When Ga<sub>4</sub>Al<sub>2</sub>PAs<sub>5</sub> (P1, triclinic) is calculated with PBEsol, the calculated widest gap near the Fermi level is 0.931 eV and the calculated gap between filled and empty levels is 0.931 eV.